{"compound": "Sc2InN3", "space_group": "I4/mmm", "system": "neutral Sc vacancy, 30-atom cell, from the pure elements", "method": "PBEsol", "remark": "doubtful: it includes the strain energy of another functional's geometry", "energy of formation [eV]": 9.28}
{"compound": "Ru3Ga4", "space_group": "No. 2", "system": "V_{Ga}^{0} defect (7-fold site), 35-atom supercell, Ga-rich conditions", "method": "MACE-MPA-0 (machine-learned potential)", "energy of formation [eV]": 2.17}